First-principles data

| Compound | Space group | System | Theory | Remark | Surface formation energy [J/m²] |
|---|---|---|---|---|---|
| orthorhombic Cs₂Ni₃Te₄(110) slab | Fmmm, orthorhombic | 5.7 Å thick layer | WC | doubtful: it includes the strain energy of another functional's geometry | 0.6 |
| monoclinic WAlO₄(010) slab | P2₁/c, monoclinic | 6.8 Å thick layer | DFT-r2SCAN | - | 1.2 |
| orthorhombic BaCd₂(110) slab | Imma, orthorhombic | 11.0 Å thick layer | PBEsol+D3(BJ) | doubtful: it includes the strain energy of another functional's geometry | 0.9 |
| tetragonal La₂O(110) slab | P4/mmm, tetragonal | 5.1 Å thick layer | BEEF-vdW | doubtful: it includes the strain energy of another functional's geometry | 0.7 |
| rhombohedral Au₂Sn₃(101̄1) slab | R3̄c, rhombohedral | 11.7 Å thick layer | DFT-r2SCAN | - | 0.5 |
| cubic RhAuCuZn(110) slab | F4̄3m, cubic | 8.5 Å thick layer | r2SCAN+D3(BJ)+SOC | - | 2.0 |
| PbSnSSe | P21/m | (010) surface, 8.4 Å film | DFT-r2SCAN | - | 0.1 |
| tetragonal Cs₂OsCl₅Br(100) slab | I4mm, tetragonal | 10.9 Å thick layer | DFT-r2SCAN | doubtful: the reference from which the result counts may be unsound | 0.1 |
| rhombohedral Fe₄CoAl₂(0001) slab | R3̄m, rhombohedral | 5.8 Å thick layer | PBEsol+SOC | - | 3.1 |
| orthorhombic Sc₂SbSe(001) slab | Pnma, orthorhombic | 20.2 Å thick layer | r2SCAN+SOC | doubtful: it includes the strain energy of another functional's geometry | 1.3 |
| tetragonal Au₄Al(001) slab | I4/m, tetragonal | 9.5 Å thick layer | DFT-PBEsol | - | 1.4 |
| cubic IrIn₂(110) slab | Fm3̄m, cubic | 4.5 Å thick layer | DFT (LDA) | doubtful: it includes the strain energy of another functional's geometry | 1.2 |
| CaNi4Ge6 | I-42m | (001) surface, 8.7 Å film | DFT-HSE06 | doubtful: it includes the strain energy of another functional's geometry | 0.7 |
| orthorhombic RbLiCl₂(100) slab | Cmcm, orthorhombic | 10.2 Å thick layer | DFT-r2SCAN | - | 0.3 |
| layered perovskite distrontium ruthenate(001) slab | - | 19.0 Å thick layer | DFT-PBEsol | - | 0.7 |
| monoclinic HfNi₂Te₃(110) slab | C2/m, monoclinic | 11.2 Å thick layer | r2SCAN+rVV10 | doubtful: it includes the strain energy of another functional's geometry | 0.7 |
| tetragonal Pt₈Ga(100) slab | I4/mmm, tetragonal | 8.3 Å thick layer | DFT-r2SCAN | - | 2.1 |
| hexagonal Y₃Pd₂Ga₃Ge(101̄0) slab | P6̄2m, hexagonal | 12.7 Å thick layer | DFT (LDA) | doubtful: it includes the strain energy of another functional's geometry | 1.6 |
| rhombohedral YMn₂Si(112̄0) slab | R3m, rhombohedral | 7.7 Å thick layer | DFT-r2SCAN | doubtful: it includes the strain energy of another functional's geometry | 1.5 |
| triclinic Ca₂CrN₃(100) slab | P1̄, triclinic | 9.4 Å thick layer | DFT-r2SCAN | - | 1.2 |
| tetragonal YMnSiN(100) slab | P4/nmm, tetragonal | 3.6 Å thick layer | DFT-r2SCAN | doubtful: it includes the strain energy of another functional's geometry | 1.9 |
| tetragonal Mg₄IrCu(110) slab | P4/mmm, tetragonal | 9.1 Å thick layer | DFT-PBEsol | - | 1.3 |
| tetragonal Ca₃W₂N₆(101) slab | I4/mmm, tetragonal | 11.4 Å thick layer | DFT-HSE06 | doubtful: it includes the strain energy of another functional's geometry | 0.9 |
| orthorhombic Mg₈Ag₂In(010) slab | Imm2, orthorhombic | 21.3 Å thick layer | DFT-PBEsol | - | 0.8 |
| rhombohedral Ti₆Ni₇(101̄1) slab | R3̄m, rhombohedral | 12.1 Å thick layer | r2SCAN+rVV10 | - | 2.8 |
| Cu7GaSi2 | I4/mmm | (100) surface, 5.9 Å film | DFT (LDA) | doubtful: it includes the strain energy of another functional's geometry | 1.4 |
| tetragonal CdSnZn₂Te₄(100) slab | I4̄, tetragonal | 9.8 Å thick layer | r2SCAN+rVV10 | - | 0.4 |
| monoclinic Ti₃MoC₄(010) slab | C2/m, monoclinic | 6.1 Å thick layer | DFT-r2SCAN | - | 3.4 |
| rhombohedral MgLu₂TiO₆(112̄0) slab | R3̄, rhombohedral | 8.1 Å thick layer | DFT-r2SCAN | - | 1.2 |
| orthorhombic CsUAuSe₃(110) slab | Cmcm, orthorhombic | 12.0 Å thick layer | MACE-MPA-0 (machine-learned potential) | - | 0.4 |
| monoclinic RhAsP(001) slab | P2₁/c, monoclinic | 11.0 Å thick layer | optB86b-vdW | doubtful: it includes the strain energy of another functional's geometry | 1.5 |
| tetragonal MoRh₂Co(100) slab | I4/mmm, tetragonal | 5.6 Å thick layer | DFT (LDA) | doubtful: it includes the strain energy of another functional's geometry | 3.5 |